Compound & Space group & System & Theory & Calculated energy gap [eV] & measured \\
\hline
SnMgO2 & Pmm2 & - & HISS & 2.04 & - \\
TaRh & Pmma & - & vdW-DF3-opt2 & 0.00 & TaRh (phase not stated): band gap 0 eV (a metal, no gap) \\
AgAuZr2 & I4/mmm & (100)-oriented surface, 6.3 Å slab & HSE06 hybrid DFT & 0.00 & - \\
AgBaSbSe3 & P2_1/m & (010)-oriented surface, 12.7 Å slab & HSE06 hybrid DFT & 1.78 & - \\
Al2Ni10SeS3 & Amm2 & - & rev-vdW-DF2 & 0.00 & - \\
Bi4In2Ba3 & - & (010) film, thickness: approx. 7 Å, indexing: ordered cell, substitution: Ga for outermost In & HSE12s & 0.52 & - \\
VMoSeTe3 & C2/m & sheet, thickness of 4 layers & rVV10 & 0.00 & - \\
VOBr2 & Immm & sheet, thickness of 3 layers & HSE06+D3(BJ) & 1.08 & - \\
ZnPdLi2O4 & P2/m & - & GW (G0W0@HSE06) & 2.71 & - \\
CuPdYLa & F-43m & (110)-oriented surface, 10.0 Å slab & DFT-LDA & 0.00 & - \\
In2AgTe3I & Cm & (010)-oriented surface, 4.4 Å slab & r2SCAN meta-GGA & 1.62 & - \\
Ag3O & P-31m & - & r2SCAN+D4 & 0.00 & - \\
TiSc2O5 & Cmcm & - & HSE06 hybrid DFT & 4.99 & - \\
LiCl2 & P-1 & (100)-oriented surface, 17.5 Å slab & HISS & 5.08 & - \\
Zn5MgNi4Sr2 & Cmmm & - & r2SCAN meta-GGA & 0.00 & - \\
RbGaP & C2/m & (010) surface, 4.0 Å film & r2SCAN meta-GGA & 0.83 & - \\
VMo2CrN4 & P-6m2 & - & r2SCAN meta-GGA & 0.00 & - \\
InAu2La & P6_3/mmc & (11-20)-oriented surface, 12.0 Å slab & BEEF-vdW & 0.00 & - \\
Mo6Ta & R-3 & (11-20)-oriented surface, 5.9 Å slab & HSE06 hybrid DFT & 0.00 & - \\
CaK2Br4 & - & (100) film, thickness: approx. 12 Å, indexing: ordered cell, substitution: Cl for outermost Br & HSE06 hybrid DFT & 5.33 & - \\
InWO4 & Cmmm & (010)-oriented surface, 14.1 Å slab & BEEF-vdW & 0.00 & - \\
ordered Na0.5Li0.5O & P6_3/mmc & (11-20)-oriented surface, 4.9 Å slab & HSE06 hybrid DFT & 3.53 & - \\
Zn4Pd5Ta & P4/mmm & (110)-oriented surface, 8.0 Å slab & HSE06 hybrid DFT & 0.00 & - \\
VNb2C2 & P4/mbm & - & HSE06 hybrid DFT & 0.00 & - \\